Relaxed structures from a DFT study of the step MoF6 → MoF5* + F* on bare α-Al2O3(0001)

They can include metastable forms, forms that only their symmetry keeps from distorting, and reference structures, such as a clean host or a free molecule. Many lattices were held, and may come from another functional. Learned potentials proposed many of the starting structures, and made any amorphous part.

A slab (56 Al, 6 F, 1 Mo and 84 O atoms), relaxed in r2SCAN+rVV10 with the first 35 atoms held:
147
Lattice="12.5758 0 0 -6.2879 10.891 0 0 0 20" pbc="T T F"
Al 0.001 0 4.75
Al 8.085 1.556 4.75
Al 3.594 3.112 4.75
Al -0.897 4.668 4.75
Al 7.187 6.224 4.75
Al 2.696 7.78 4.75
Al -1.796 9.335 4.75
O 11.002 0.59 4.887
O 1.299 1.069 4.887
O 3.871 1.453 4.887
O 6.511 2.146 4.887
O 9.383 2.625 4.887
O -0.621 3.009 4.887
O 2.019 3.702 4.887
O 4.892 4.181 4.887
O 7.464 4.565 4.887
O -2.472 5.258 4.887
O 0.401 5.737 4.887
O 2.972 6.121 4.887
O 5.612 6.814 4.887
O -4.091 7.293 4.887
O -1.519 7.677 4.887
O 1.121 8.369 4.887
O 3.994 8.848 4.887
O 6.565 9.233 4.887
O -3.37 9.925 4.887
O -0.498 10.404 4.887
O 2.074 10.789 4.887
Al 5.391 1.038 5.752
Al 0.899 2.594 5.752
Al 8.984 4.149 5.752
Al 4.492 5.705 5.752
Al 0.001 7.261 5.752
Al -4.491 8.817 5.752
Al 3.594 10.373 5.752
Al 2.698 0.518 6.033
Al 10.779 2.075 6.025
Al 6.287 3.632 6.032
Al 1.801 5.186 6.027
Al -2.696 6.745 6.032
Al 5.39 8.297 6.032
Al 0.897 9.852 6.032
O 4.276 0.059 7.04
O 6.788 0.549 7.029
O 9.592 0.931 7.031
O -0.212 1.62 7.027
O 2.302 2.109 7.035
O 5.103 2.481 7.032
O 7.868 3.177 7.027
O 10.382 3.678 7.027
O 0.622 4.048 7.015
O 3.385 4.729 7.022
O 5.893 5.229 7.025
O 8.699 5.604 7.038
O -1.12 6.295 7.025
O 1.4 6.789 7.022
O 4.208 7.15 7.014
O 6.975 7.842 7.037
O -3.091 8.341 7.039
O -0.293 8.714 7.036
O 2.474 9.405 7.029
O 4.995 9.897 7.027
O -4.772 10.268 7.032
Al 8.071 1.549 7.897
Al 3.604 3.115 7.931
Al -0.885 4.684 7.892
Al 7.178 6.223 7.934
Al 2.703 7.776 7.897
Al -1.798 9.336 7.945
Al -6.279 10.889 7.904
Al 5.376 1.024 8.346
Al 0.937 2.594 8.336
Al 8.967 4.174 8.342
Al 4.496 5.695 8.33
Al -0.002 7.28 8.337
Al -4.482 8.806 8.342
Al 3.578 10.348 8.365
O 11.174 0.487 9.2
O 1.072 0.976 9.25
O 3.861 1.653 9.245
O 6.685 2.024 9.206
O 9.202 2.514 9.181
O -0.601 3.243 9.151
O 2.223 3.596 9.198
O 4.714 4.077 9.219
O 7.453 4.785 9.206
O 0.214 5.65 9.19
O 2.983 6.322 9.207
O 5.778 6.698 9.226
O 8.306 7.183 9.244
O -1.515 7.879 9.245
O 1.295 8.273 9.217
O 3.806 8.715 9.173
O 6.561 9.44 9.209
O -3.209 9.814 9.246
O 8.395 0.129 9.268
O -2.287 5.114 9.256
O -0.678 10.312 9.259
Al 10.805 2.12 9.914
Al 6.289 3.634 10.213
Al 1.811 5.179 10.187
Al 5.38 8.299 10.176
Al 2.659 0.533 10.26
Al -2.699 6.72 10.263
Al 0.961 9.85 10.311
Al 2.668 7.778 10.437
Al 8.063 1.55 10.462
Al 3.579 3.107 10.517
Al -0.863 4.685 10.468
Al 7.208 6.196 10.523
Al -1.797 9.336 10.523
Al 6.227 10.833 10.489
O -0.446 1.604 11.306
O 7.723 3.089 11.275
O 0.648 4.245 11.266
O 1.573 6.657 11.33
O 5.095 9.765 11.336
O 6.998 0.463 11.403
O 9.718 1.266 11.436
O 2.415 2.03 11.4
O 5.118 2.682 11.36
O -1.964 3.473 11.382
O 3.208 4.65 11.366
O 6.055 5.117 11.38
O 8.727 5.732 11.394
O -1.283 6.17 11.388
O 4.189 7.405 11.37
O 6.782 7.738 11.357
O -2.931 8.221 11.389
O -0.275 8.917 11.399
O 2.345 9.259 11.392
O -4.821 10.481 11.378
O -2.213 10.864 11.394
Al 5.399 1.023 11.524
Al -4.508 8.821 11.546
Al 4.489 5.736 11.567
Al 0.011 7.257 11.552
Al 8.981 4.099 11.848
Al 0.912 2.684 11.87
Al 3.76 9.366 12.409
Mo 10.78 1.704 12.835
F 9.707 0.057 13.386
F 12.021 0.43 13.362
F -0.051 2.833 13.351
F 9.309 3.244 13.352
F 3.916 8.484 13.815
F 10.638 1.917 14.653

A slab (56 Al, 6 F, 1 Mo and 84 O atoms), relaxed in rev-vdW-DF2 with the first 35 atoms held:
147
Lattice="12.5758 0 0 -6.2879 10.891 0 0 0 20" pbc="T T F"
Al 0.001 0 4.75
Al 8.085 1.556 4.75
Al 3.594 3.112 4.75
Al -0.897 4.668 4.75
Al 7.187 6.224 4.75
Al 2.696 7.78 4.75
Al -1.796 9.335 4.75
O 11.002 0.59 4.887
O 1.299 1.069 4.887
O 3.871 1.453 4.887
O 6.511 2.146 4.887
O 9.383 2.625 4.887
O -0.621 3.009 4.887
O 2.019 3.702 4.887
O 4.892 4.181 4.887
O 7.464 4.565 4.887
O -2.472 5.258 4.887
O 0.401 5.737 4.887
O 2.972 6.121 4.887
O 5.612 6.814 4.887
O -4.091 7.293 4.887
O -1.519 7.677 4.887
O 1.121 8.369 4.887
O 3.994 8.848 4.887
O 6.565 9.233 4.887
O -3.37 9.925 4.887
O -0.498 10.404 4.887
O 2.074 10.789 4.887
Al 5.391 1.038 5.752
Al 0.899 2.594 5.752
Al 8.984 4.149 5.752
Al 4.492 5.705 5.752
Al 0.001 7.261 5.752
Al -4.491 8.817 5.752
Al 3.594 10.373 5.752
Al 10.779 2.074 6.047
Al 1.801 5.186 6.048
Al 2.698 0.518 6.055
Al 6.286 3.632 6.053
Al -2.696 6.745 6.054
Al 5.391 8.297 6.053
Al 0.897 9.852 6.052
O -0.215 1.62 7.049
O 7.866 3.178 7.048
O 10.383 3.675 7.049
O 0.623 4.048 7.036
O 3.382 4.729 7.043
O 5.893 5.226 7.046
O -1.123 6.295 7.047
O 1.4 6.785 7.042
O 4.209 7.152 7.035
O 2.472 9.406 7.049
O 4.995 9.895 7.049
O 4.274 0.06 7.061
O 6.788 0.547 7.05
O 9.594 0.932 7.053
O 2.303 2.107 7.056
O 5.105 2.483 7.052
O 8.701 5.606 7.059
O 6.972 7.844 7.057
O -3.09 8.339 7.06
O -0.291 8.715 7.056
O -4.77 10.271 7.053
Al 8.07 1.549 7.925
Al -0.885 4.683 7.921
Al 2.701 7.776 7.921
Al -6.278 10.889 7.933
Al 3.605 3.114 7.958
Al 7.179 6.224 7.96
Al -1.797 9.336 7.972
Al 5.377 1.023 8.383
Al 0.936 2.594 8.369
Al 8.967 4.172 8.376
Al 4.496 5.695 8.366
Al -0.004 7.279 8.373
Al -4.482 8.808 8.378
Al 3.578 10.35 8.396
O 11.171 0.489 9.248
O 6.685 2.027 9.247
O 9.203 2.512 9.227
O -0.601 3.243 9.196
O 2.221 3.599 9.239
O 7.451 4.782 9.247
O 0.216 5.649 9.233
O 2.98 6.321 9.248
O 3.809 8.715 9.213
O 8.392 0.125 9.31
O 1.073 0.977 9.295
O 3.859 1.651 9.285
O 4.716 4.075 9.261
O -2.29 5.116 9.301
O 5.777 6.701 9.27
O 8.307 7.184 9.285
O -1.519 7.876 9.288
O 1.293 8.278 9.256
O 6.559 9.44 9.25
O -3.209 9.82 9.288
O -0.672 10.308 9.301
Al 10.806 2.122 9.98
Al 1.808 5.178 10.235
Al 5.38 8.302 10.223
Al 2.658 0.533 10.307
Al 6.29 3.632 10.26
Al -2.701 6.721 10.312
Al 0.958 9.85 10.357
Al 8.066 1.548 10.517
Al -0.867 4.682 10.526
Al 2.665 7.779 10.483
Al 6.224 10.836 10.548
Al 3.58 3.108 10.569
Al 7.205 6.198 10.574
Al -1.798 9.336 10.574
O 7.721 3.087 11.343
O 0.648 4.246 11.334
O -0.447 1.601 11.385
O 5.118 2.689 11.432
O 3.202 4.648 11.436
O 1.578 6.655 11.399
O 4.186 7.413 11.442
O 6.772 7.736 11.428
O 5.092 9.764 11.402
O -4.822 10.487 11.448
O 7.004 0.46 11.473
O 9.714 1.254 11.526
O 2.421 2.026 11.467
O -1.97 3.47 11.451
O 6.059 5.113 11.45
O 8.724 5.741 11.461
O -1.291 6.167 11.461
O -2.928 8.219 11.459
O -0.276 8.923 11.469
O 2.343 9.26 11.455
O -2.217 10.862 11.463
Al 5.4 1.024 11.623
Al 0.01 7.256 11.645
Al -4.511 8.821 11.639
Al 4.488 5.736 11.662
Al 8.976 4.105 11.934
Al 0.918 2.684 11.958
Al 3.765 9.329 12.488
Mo 10.778 1.688 12.936
F 9.693 0.04 13.493
F 12.035 0.408 13.46
F -0.045 2.836 13.458
F 9.302 3.259 13.458
F 3.916 8.443 13.913
F 10.631 1.909 14.767

A slab (56 Al, 6 F, 1 Mo and 84 O atoms), relaxed in PBEsol with the first 35 atoms held:
147
Lattice="12.5758 0 0 -6.2879 10.891 0 0 0 20" pbc="T T F"
Al 0.001 0 4.75
Al 8.085 1.556 4.75
Al 3.594 3.112 4.75
Al -0.897 4.668 4.75
Al 7.187 6.224 4.75
Al 2.696 7.78 4.75
Al -1.796 9.335 4.75
O 11.002 0.59 4.887
O 1.299 1.069 4.887
O 3.871 1.453 4.887
O 6.511 2.146 4.887
O 9.383 2.625 4.887
O -0.621 3.009 4.887
O 2.019 3.702 4.887
O 4.892 4.181 4.887
O 7.464 4.565 4.887
O -2.472 5.258 4.887
O 0.401 5.737 4.887
O 2.972 6.121 4.887
O 5.612 6.814 4.887
O -4.091 7.293 4.887
O -1.519 7.677 4.887
O 1.121 8.369 4.887
O 3.994 8.848 4.887
O 6.565 9.233 4.887
O -3.37 9.925 4.887
O -0.498 10.404 4.887
O 2.074 10.789 4.887
Al 5.391 1.038 5.752
Al 0.899 2.594 5.752
Al 8.984 4.149 5.752
Al 4.492 5.705 5.752
Al 0.001 7.261 5.752
Al -4.491 8.817 5.752
Al 3.594 10.373 5.752
Al 2.698 0.518 6.047
Al 10.779 2.074 6.039
Al 6.287 3.631 6.045
Al 1.801 5.186 6.04
Al -2.696 6.745 6.045
Al 5.391 8.298 6.045
Al 0.897 9.852 6.044
O 6.786 0.548 7.04
O 9.595 0.931 7.041
O -0.213 1.622 7.038
O 2.303 2.107 7.046
O 5.104 2.482 7.043
O 7.866 3.177 7.039
O 10.381 3.675 7.039
O 0.624 4.049 7.027
O 3.382 4.731 7.033
O 5.892 5.227 7.036
O 8.701 5.605 7.049
O -1.121 6.297 7.037
O 1.4 6.787 7.035
O 4.21 7.151 7.025
O 6.973 7.843 7.049
O -0.291 8.716 7.048
O 2.473 9.406 7.04
O 4.995 9.895 7.039
O -4.77 10.268 7.043
O 4.274 0.06 7.051
O -3.091 8.338 7.051
Al 0.01 0 7.919
Al 8.072 1.547 7.912
Al 3.603 3.116 7.945
Al -0.887 4.683 7.907
Al 7.178 6.221 7.948
Al 2.704 7.778 7.911
Al -1.798 9.336 7.96
Al 4.496 5.695 8.347
Al 5.377 1.026 8.361
Al 0.936 2.595 8.355
Al 8.967 4.171 8.361
Al -0.001 7.28 8.354
Al -4.484 8.806 8.358
Al 3.58 10.35 8.382
O 11.175 0.488 9.222
O 6.682 2.025 9.23
O 9.202 2.513 9.205
O -0.602 3.246 9.175
O 2.222 3.598 9.218
O 4.714 4.079 9.241
O 7.452 4.784 9.226
O 0.217 5.652 9.215
O 2.986 6.322 9.233
O 1.293 8.277 9.241
O 3.808 8.714 9.194
O 6.562 9.438 9.234
O 8.394 0.128 9.285
O 1.072 0.977 9.272
O 3.862 1.651 9.269
O -2.288 5.115 9.278
O 5.774 6.697 9.254
O 8.306 7.185 9.268
O -1.513 7.878 9.269
O -3.213 9.813 9.27
O -0.678 10.317 9.285
Al 10.806 2.121 9.957
Al 6.289 3.633 10.242
Al 1.812 5.18 10.217
Al 5.38 8.303 10.207
Al 2.655 0.535 10.289
Al -2.699 6.717 10.293
Al 0.962 9.853 10.339
Al 8.071 1.549 10.494
Al 3.577 3.109 10.548
Al -0.864 4.683 10.5
Al 2.668 7.784 10.467
Al 6.225 10.839 10.521
Al 7.208 6.194 10.552
Al -1.799 9.335 10.553
O -0.45 1.604 11.345
O 7.718 3.086 11.315
O 0.65 4.253 11.308
O 7.007 0.46 11.439
O 2.419 2.026 11.437
O 5.118 2.693 11.399
O -1.96 3.47 11.423
O 3.198 4.648 11.406
O 6.063 5.109 11.421
O 8.727 5.737 11.432
O -1.292 6.166 11.428
O 1.582 6.655 11.37
O 4.188 7.42 11.421
O 6.77 7.733 11.396
O -2.923 8.213 11.428
O -0.274 8.93 11.437
O 2.343 9.266 11.429
O 5.096 9.766 11.371
O -4.822 10.492 11.418
O -2.226 10.86 11.431
Al 5.398 1.021 11.508
O 9.72 1.264 11.481
Al -4.508 8.821 11.537
Al 4.491 5.737 11.566
Al 0.01 7.259 11.551
Al 0.91 2.683 11.908
Al 8.983 4.098 11.884
Al 3.764 9.355 12.454
Mo 10.779 1.702 12.89
F 9.699 0.075 13.444
F 12.021 0.427 13.407
F -0.061 2.835 13.4
F 9.313 3.235 13.398
F 3.91 8.499 13.884
F 10.64 1.924 14.709

A slab (56 Al, 6 F, 1 Mo and 84 O atoms), relaxed in HSE06-D3(BJ) with the first 35 atoms held:
147
Lattice="12.5758 0 0 -6.2879 10.891 0 0 0 20" pbc="T T F"
Al 0.001 0 4.75
Al 8.085 1.556 4.75
Al 3.594 3.112 4.75
Al -0.897 4.668 4.75
Al 7.187 6.224 4.75
Al 2.696 7.78 4.75
Al -1.796 9.335 4.75
O 11.002 0.59 4.887
O 1.299 1.069 4.887
O 3.871 1.453 4.887
O 6.511 2.146 4.887
O 9.383 2.625 4.887
O -0.621 3.009 4.887
O 2.019 3.702 4.887
O 4.892 4.181 4.887
O 7.464 4.565 4.887
O -2.472 5.258 4.887
O 0.401 5.737 4.887
O 2.972 6.121 4.887
O 5.612 6.814 4.887
O -4.091 7.293 4.887
O -1.519 7.677 4.887
O 1.121 8.369 4.887
O 3.994 8.848 4.887
O 6.565 9.233 4.887
O -3.37 9.925 4.887
O -0.498 10.404 4.887
O 2.074 10.789 4.887
Al 5.391 1.038 5.752
Al 0.899 2.594 5.752
Al 8.984 4.149 5.752
Al 4.492 5.705 5.752
Al 0.001 7.261 5.752
Al -4.491 8.817 5.752
Al 3.594 10.373 5.752
Al 2.698 0.518 6.03
Al 10.78 2.075 6.021
Al 6.287 3.632 6.029
Al 1.801 5.186 6.025
Al -2.696 6.745 6.029
Al 5.39 8.298 6.029
Al 0.897 9.852 6.029
O 4.276 0.058 7.03
O 6.787 0.549 7.019
O 9.592 0.931 7.021
O -0.211 1.619 7.017
O 2.303 2.11 7.025
O 5.101 2.48 7.023
O 7.868 3.176 7.018
O 10.383 3.678 7.018
O 0.622 4.048 7.006
O 3.385 4.728 7.013
O 5.893 5.229 7.015
O 8.699 5.603 7.028
O -1.119 6.295 7.016
O 1.4 6.79 7.014
O 4.207 7.15 7.005
O 6.976 7.841 7.027
O -3.09 8.341 7.03
O -0.294 8.714 7.027
O 2.475 9.404 7.02
O 4.995 9.897 7.018
O -4.773 10.267 7.021
Al 8.071 1.547 7.879
Al 3.604 3.115 7.916
Al -0.886 4.685 7.875
Al 7.178 6.222 7.919
Al 2.704 7.776 7.882
Al -1.798 9.335 7.931
Al -6.277 10.889 7.887
Al 5.375 1.023 8.327
Al 0.94 2.593 8.321
Al 8.967 4.174 8.327
Al 4.496 5.695 8.312
Al -0.002 7.281 8.32
Al -4.483 8.805 8.323
Al 3.578 10.347 8.352
O -0.599 3.245 9.127
O 3.805 8.714 9.149
O 8.397 0.131 9.245
O 11.175 0.486 9.176
O 1.07 0.975 9.225
O 3.863 1.652 9.223
O 6.682 2.022 9.182
O 9.203 2.514 9.161
O 2.224 3.594 9.174
O 4.713 4.079 9.197
O 7.454 4.785 9.182
O -2.286 5.11 9.234
O 0.212 5.653 9.169
O 2.985 6.321 9.186
O 5.776 6.695 9.205
O 8.306 7.184 9.223
O -1.511 7.878 9.225
O 1.294 8.272 9.198
O 6.563 9.438 9.188
O -3.213 9.809 9.225
O -0.681 10.316 9.238
Al 10.809 2.12 9.871
Al 5.379 8.298 10.148
Al 2.655 0.532 10.23
Al 6.288 3.635 10.184
Al 1.812 5.179 10.159
Al -2.698 6.716 10.235
Al 0.963 9.849 10.284
Al 8.058 1.55 10.43
Al -0.863 4.684 10.441
Al 2.669 7.778 10.413
Al 3.578 3.106 10.492
Al 7.209 6.194 10.498
Al -1.798 9.334 10.499
Al 6.226 10.832 10.461
O 7.721 3.087 11.237
O 0.649 4.246 11.23
O -0.453 1.607 11.273
O 5.118 2.681 11.325
O 3.206 4.649 11.333
O 6.056 5.114 11.347
O 1.572 6.655 11.296
O 4.191 7.402 11.335
O 6.782 7.737 11.322
O 5.093 9.762 11.298
O -4.822 10.479 11.342
O 6.997 0.463 11.366
Al 5.397 1.021 11.449
O 9.723 1.272 11.417
O 2.412 2.028 11.365
O -1.958 3.462 11.36
O 8.729 5.728 11.359
O -1.284 6.168 11.354
O -2.931 8.217 11.356
O -0.273 8.917 11.365
O 2.346 9.258 11.36
O -2.216 10.864 11.359
Al 4.49 5.733 11.496
Al 0.01 7.255 11.482
Al -4.507 8.819 11.472
Al 0.912 2.685 11.823
Al 8.98 4.096 11.798
Al 3.759 9.375 12.374
Mo 10.778 1.721 12.78
F 9.714 0.079 13.345
F 12.008 0.455 13.309
F -0.054 2.84 13.3
F 9.304 3.242 13.302
F 3.912 8.498 13.779
F 10.642 1.939 14.586
